Computed values

Re (space group P63/mmc, No. 194), vacancy-assisted bismuth migration, on the Re sublattice, in a pair with one Re vacancy by r2SCAN => Bader charge of Bi (at the transition state) 0.14 e, magnetic moment of Bi (at the transition state) 0 μB, relaxation volume (at the transition state) 4.7 Å³, shortest Bi-Re distance (at the transition state) 2.78 Å
Bi atom occupying an Ni site in amorphous Ni50Ta50, sample mean, one value per site by r2SCAN (remark: a learned potential made the glass) => Bader charge of Bi -0.49 e, Bader volume of Bi 20.9 Å³, magnetic moment of Bi 0 μB, distance from Bi to its nearest atom 2.47 Å
diamond-cubic Ge (space group Fd-3m, No. 227), bismuth–gallium defect pair (Bi_Ge–Ga_Ge), at the measured lattice, charge 0, atom: Bi with 1 Ga at 2.68 Å and 3 Ge at 2.68 Å, part of the defect by r2SCAN => Bader charge of Bi (ground state) -0.01 e